DFT results

| compound | symmetry | system | method | calculated electronic band gap [eV] | measured |
|---|---|---|---|---|---|
| orthorhombic ZrNb3Si2Ge2 | Pmm2 | +1.6% equibiaxial strain in (001), other strain components zero | GGA-PBEsol | 0.00 | - |
| orthorhombic Pd5NiSi3 | Amm2 | - | GGA-PBEsol | 0.00 | - |
| GaAl2Sb3 | Imm2 | - | HSE06@PBE | 1.34 | - |
| rhombohedral ScYO3 | R32 | - | r²SCAN | 4.94 | ScYO3 (amorphous): band gap 6.0 eV (film) |
| MnCo3PbGa3 | R3 | - | GGA-PBE | 0.00 | - |
| cubic BaSrTi2O6 | Fm-3m | - | GGA-PBE | 1.79 | Ba0.5Sr0.5TiO3 (alloy, Pm-3m): optical gap 3.2 eV (film, spin-coated at 8000 rpm on Si(100), annealed 850 C, reflectance Tauc plot) |
| monoclinic SnGeO2 | Cm | - | HSE06@PBE | 2.37 | - |
| tetragonal HfZrCu2Si4 | P4mm | (001) plane strained biaxially by -1% | GGA-PBE | 0.00 | - |
| tetragonal Ag2CdSnO4 | P4mm | - | HSE | 0.00 | - |
| α-GeTe | - | - | PBE0 | 1.19 | optical gap 0.8 eV (crystalline, approximate absorption edge, probably Burstein-shifted above the true gap) |
| trigonal GaAlN2 | P3m1 | (11-20) plane strained biaxially by -1% | GW (G₀W₀@PBE) | 4.39 | - |
| NaCa2LaTi4O12 | P-42m | - | PBE0 | 4.09 | - |